DFT results

* clean (110) face of GaAs, reaction Ga(C2H5)3(g) → Ga(C2H5)2* + C2H5* (dissociative adsorption; Ga(C2H5)2 goes to the As atom and C2H5 to the Ga atom) at two top atoms that face each other across a trough (bare Ga and bare As), periodic surface cell, 1.35 nm²: r²SCAN+rVV10 ZPE contribution to the surface reaction barrier Ea, referenced to the adsorbed reactant -0.02 eV, zero-point correction to ETS, with the separated reactants as the zero of energy -0.03 eV, ΔZPE_ads before reaction -0.01 eV, zero-point energy correction to the reaction energy from the separated reactants to the product 0.00 eV
* HfZrO4 (HZO) in Pc, Co_Hf, polar orthorhombic phase, Hf and Zr in alternate (001) planes, charge -1, spin 2, about C1 symmetry, nucleus: O with 2 Zr at 2.00 to 2.13 Å and 1 Co at 2.01 Å, 2.01 Å from the atom with the most spin: PBEsol on HSE06 geometries isotropic ¹⁷O hyperfine constant A_iso -13.9 MHz, anisotropic ¹⁷O hyperfine coupling constant b (A∥ = a + 2b) -5.10 MHz, CQ(¹⁷O) -2.86 MHz, net unpaired spin inside the atomic Voronoi polyhedron 0.137 electrons